{"compound": "MnN", "space_group": "Fm-3m", "method": "PBEsol", "crystallographic density D_x [g/cm3]": 6.873, "⟨d_NN⟩ [Å]": 2.027, "unit-cell edge length a [Å]": 4.054, "minimum distance from Mn to any other atom [Å]": 2.027}
{"compound": "orthorhombic vanadium(IV) oxide", "space_group": "Imma, No. 74", "system": "spins alternating (100) planes", "method": "PBEsol", "crystallographic density D_x [g/cm3]": 2.947, "⟨d_NN⟩ [Å]": 1.791, "measured": "VO2 (P21/c): density = 4.65 g/cm³"}
{"compound": "cubic IrNiSi", "space_group": "F-43m, No. 216", "method": "PBEsol", "crystallographic density D_x [g/cm3]": 11.20, "⟨d_NN⟩ [Å]": 2.377, "unit-cell edge length a [Å]": 5.490, "average distance from the Ir site to its 4 nearest neighbors [Å]": 2.377}
{"compound": "trigonal Sn3TiS2Se6", "space_group": "P-3m1, No. 164", "method": "PBE+D3(BJ)", "crystallographic density D_x [g/cm3]": 5.500, "⟨d_NN⟩ [Å]": 2.647, "unit-cell edge length a [Å]": 3.720, "cell parameter along the c axis [Å]": 23.72, "average distance from the Ti site to its 6 nearest neighbors [Å]": 2.595}
{"compound": "rhombohedral caesium magnesium chloride", "space_group": "R-3m, No. 166", "method": "PBEsol", "crystallographic density D_x [g/cm3]": 3.266, "⟨d_NN⟩ [Å]": 2.710, "unit-cell edge length a [Å]": 7.188, "cell parameter along the c axis [Å]": 26.95, "average distance from the Mg site to its 6 nearest neighbors [Å]": 2.495, "measured": "CsMgCl3 (hexagonal, CsNiCl3 type, P63/mmc): density = 3.07 g/cm³ (single crystal, directly measured density)"}
{"compound": "Pb3Si3P8", "space_group": "Pm", "method": "PBE", "crystallographic density D_x [g/cm3]": 4.458, "⟨d_NN⟩ [Å]": 2.406, "unit-cell edge length a [Å]": 8.787, "lattice constant b [Å]": 3.387, "cell parameter along the c axis [Å]": 11.98, "conventional unit cell angle β [°]": 94.73}
{"compound": "body-centered cubic aluminium", "method": "PBEsol", "crystallographic density D_x [g/cm3]": 2.701, "⟨d_NN⟩ [Å]": 2.783, "unit-cell edge length a [Å]": 3.213, "minimum distance from Al to any other atom [Å]": 2.783, "measured": "Al (phase not stated): density = 2.7 g/cm³ (4.2 K, 99.7% purity)"}
{"compound": "trigonal CoCd5O6", "space_group": "P3m1, No. 156", "method": "PBEsol", "crystallographic density D_x [g/cm3]": 6.436, "⟨d_NN⟩ [Å]": 2.115, "unit-cell edge length a [Å]": 3.511, "cell parameter along the c axis [Å]": 17.33, "average distance from the Cd site to its 4 nearest neighbors [Å]": 2.186}